Compound & Case & Theory & Remark & Number of back bonds broken in the simulation cell \\
\hline
β-Si$_3$N$_4$(10-10) with 4.5 NH$_2$ and 4.5 NH per nm², after adsorbing 3.0 HF per nm² & surface area of 1.32 nm² per cell & r²SCAN+rVV10 & - & 0 \\
initially bare 4H-SiC(11-20), after adsorbing 7.5 H per nm² & 1.07 nm² cell & r²SCAN+rVV10 & - & 0 \\
GaN(10-10) with one OH on each top Ga and one H on each top N, after adsorption of 4.1 HF per nm² & surface area of 0.99 nm² per cell & r²SCAN+rVV10 & a rebuilt layer, which a real surface needn't reach & 5 \\
F-adsorbed Rh(100) (θ = 20.9 F/nm², initially adsorbate-free surface) & surface area of 1.15 nm² per cell & r²SCAN+rVV10 & a rebuilt layer, which a real surface needn't reach; its electronic state is in doubt; r2SCAN+rVV10's magnetism here may be an artefact & 28 \\
initially bare (110) surface of rutile GeO$_2$ after exchanging 2.8 oxygen atoms per square nanometer for 2 fluorine atoms apiece & surface area of 1.07 nm² per cell & r²SCAN+rVV10 & sensitive to the slab's thickness & 0 \\
tetragonal SrTiO$_3$(001) (TiO$_2$ termination), clean at the outset, carrying 9.9 adsorbed HCl per nm² & surface area of 1.21 nm² per cell & r²SCAN+rVV10 & a rebuilt layer, which a real surface needn't reach & 13 \\
F-adsorbed Nb(110) (θ = 13.0 F/nm², initially adsorbate-free surface) & surface area of 0.92 nm² per cell & r²SCAN+rVV10 & - & 0 \\